Computed values

GeP in P-3m1 was studied in r²SCAN+rVV10, where its real part of the dielectric function at 633 nm equals 16 and its imaginary relative permittivity (2nk) at 633 nm equals 4.6.

intermetallic La2Pd6Sn in P-3m1 was studied in DFT (r2SCAN), where its real part of the dielectric function at 633 nm equals 2.8 and its imaginary relative permittivity (2nk) at 633 nm equals 21.

intermetallic NbIrAuZn in P4mm was studied in DFT (r2SCAN), where its real part of the dielectric function at 633 nm equals 2.7 and its imaginary relative permittivity (2nk) at 633 nm equals 25.

Within DFT (r2SCAN), ZrSiSb2 in Pm is found to have a real part of the dielectric function at 633 nm of 12 and an imaginary relative permittivity (2nk) at 633 nm of 29.

La3Pd2Al7 in R-3m was studied in DFT (r2SCAN), where its real part of the dielectric function at 633 nm equals -0.74 and its imaginary relative permittivity (2nk) at 633 nm equals 26.

Within DFT (r2SCAN), intermetallic Sr2Ag12In5 in R-3m is found to have a real part of the dielectric function at 633 nm of -19 and an imaginary relative permittivity (2nk) at 633 nm of 12.

Within r²SCAN+rVV10, strontium arsenide (SrAs2) in P21/m is found to have a real part of the dielectric function at 633 nm of 9.9 and an imaginary relative permittivity (2nk) at 633 nm of 11.